First-principles data

Compound & System & Method & Remark & Result \\
\hline
amorphous In-Ga-Zn oxide (In:Ga:Zn = 3:1:1) & Ga atom (bonded to 4 O at 1.83 to 1.89 Å) (the lower in coupling of 2 such), defect-free, quenched sample 1 & LAK on r²SCAN geometries & such values missed their lab check; a learned potential made the glass & ⁷¹Ga NMR quadrupolar coupling parameter C_Q 15.9 MHz \\
amorphous oxide of In and Ga in the atomic ratio 1:2 & O atom (neighbours Ga at 1.81 Å (which has 4 O), Ga at 1.91 Å (4 O), In at 2.14 Å (5 O); 2.56 Å from the defect) at an O vacancy holding one H (charge +1; as H on metal; the missing O was bonded to 1 In and 2 Ga; nearest metals Ga at 1.9 Å, Ga at 2.0 Å, In at 2.3 Å, In at 3.3 Å and Ga at 3.5 Å) & r²SCAN & such values missed their lab check; a learned potential made the glass & ¹⁷O quadrupolar coupling constant C_Q 6.33 MHz; electric field gradient asymmetry parameter 0.40 \\
clean Mo(110) surface & MoO2Br2 adsorbed on a full inhibitor layer of acetylacetone (enol) (bound by Hacac → C5H7O2* + ½ H2; 3.3 per nm²), in-plane cell area 1.54 nm² & r²SCAN+rVV10 & not checked against measurements; it binds more strongly between the inhibitors; the adsorbed precursor is ionized, so this holds only at about one per cell & molecular adsorption energy (negative if bound) -0.85 eV \\
alpha-alumina & substitutional As impurity at the Al site, charge -3, spin 1/2, about C1 symmetry, nucleus: As with 2 O at 1.99 to 2.01 Å, part of the defect and with the most spin & HSE & this charge is never the stable one; the isotropic part lacks core polarization; in a test radical the isotropic part was over 25% off the all-electron value & smallest-magnitude principal value of the ⁷⁵As hyperfine tensor -367 MHz; arsenic-75 hyperfine tensor eigenvalue with the middle absolute value -367 MHz; ⁷⁵As A-tensor principal value A3 (ordered by increasing magnitude) 369 MHz \\